Calculated properties

The band of the O-H stretch of hydrogen-bonded OH bonded to Si (one mode per cell) at the reacting site before the step O-Hf(OMe)3* → O-HfH(OMe)2* + H2C=O (earlier: Hf(OMe)4 monomer binds at O-H and loses OMe as MeOH) on α-cristobalite SiO2(101) with a single-silanol density of 4.9 nm⁻² (1.6 nm² cell) was studied in r²SCAN+rVV10 (remark: such values missed their lab check in r2SCAN+rVV10), where its harmonic wavenumber equals 3384 cm-1 and its harmonic wavenumber with D in place of H equals 2473 cm-1.
The band of the bend of CH bonded to two C and Hf (mixed with the C-C stretch of CH bonded to two C and Hf; the 3rd highest in wavenumber of 6 such; 6 modes per cell) at the reacting site after the step Si-H* + Hf(MeCp)2Me(OMe) → Si-Hf(MeCp)2(OMe)* + CH4 on H-terminated Si(100)-(2×1) (one H per dimer atom) (1.2 nm² cell) was studied in rev-vdW-DF2 (remark: the product may have lower forms), where its harmonic wavenumber (intensity-weighted mean) equals 1040 cm-1.
Within r²SCAN+rVV10, the band of the O-H stretch of hydrogen-bonded OH bonded to two Hf (the higher in wavenumber of 2 such; one mode per cell) at the reacting site after the step O-H* + MoO2Cl2 → O-MoO2Cl* + HCl on amorphous HfO2 with 6.7 OH/nm² (1.2 nm² cell) (remark: such values missed their lab check in r2SCAN+rVV10; one small patch, and a learned potential made the glass; the product may have lower forms) is found to have a harmonic wavenumber of 3661 cm-1 and a harmonic wavenumber with D in place of H of 2664 cm-1.
Within HSE06 at r²SCAN's lattice, a pair made of sulfur on the phosphorus site and the hydrogen interstitial (S_P–H_i) in InP (charge 0, C3v symmetry, local vibrational mode: the 3rd highest of 4 found about its light atoms, 2-fold degenerate, in a phonon gap) (remark: its lab check passed, but had no case like this; the structure may be metastable in r2SCAN) is found to have a harmonic wavenumber (64-site cell, one k-point) of 259 cm-1.
The band of the Ru-C stretch of CH bonded to two C and Ru (mixed with the skeletal bend at CH bonded to two C and Ru; one mode per cell) at the reacting site after the step Ru(chd)(CO)3 → Ru(chd)(CO)2* + CO (chd = 1,3-cyclohexadiene) on β-Si3N4(0001) with 6.0 NH2 and 6.0 NH per nm² (1.5 nm² cell) was studied in DFT-PBEsol (remark: such values missed their lab check in r2SCAN+rVV10; the product may have lower forms), where its harmonic wavenumber equals 447 cm-1.
Within PBEsol at r²SCAN's lattice, a pair made of silicon on the aluminum site and interstitial oxygen (Si_Al–O_i) in sapphire (Al2O3) (charge -1, C1 symmetry, local vibrational mode: the 2nd highest of 2, mostly of atoms other than the defect's Si and O) (remark: its lab check passed, but had no case like this) is found to have a harmonic wavenumber (80-site cell, one k-point) of 943 cm-1.
Within r²SCAN+rVV10, the band of the skeletal bend at N bonded to two C and Ge (mixed with the skeletal bend at Ge bonded to three Ge and N; the higher in wavenumber of 2 such; one mode per cell) at the reacting site after the step Ge-H* + Hf(NEtMe)4 → Ge-NEtMe* + HfH(NEtMe)3 on H-terminated Ge(100)-(2×1) (one H per dimer atom) (1.3 nm² cell) (remark: the product may have lower forms) is found to have a harmonic wavenumber of 373 cm-1 and a harmonic wavenumber with D in place of H of 324 cm-1.